SiO2(101) surface (α-cristobalite) bearing 4.9 OH/nm² as single silanols, reaction O-V(NMe2)3* → O-V(NMe2)(NMeCH2)* + HNMe2 (hydrogen transfer between ligands; following O-H* + V(NMe2)4 → O-V(NMe2)3* + HNMe2; the grafted V is bonded to one O of the surface), 1.63 nm² cell
functional: transition-state theory on HSE06-D3(BJ)//r²SCAN+rVV10
remark: not checked against measurements; the reference surface isn't in its lowest form
log10 of the rate constant of crossing the barrier in s⁻¹ (from the start of the path, 100 °C): -8.7
log10 of the rate constant of crossing the barrier in s⁻¹ (from the start of the path, 200 °C): -4.2
log10 of the rate constant of crossing the barrier in s⁻¹ (from the start of the path, 300 °C): -1.3
log10 of the rate constant of crossing the barrier in s⁻¹ (from the start of the path, 400 °C): 0.8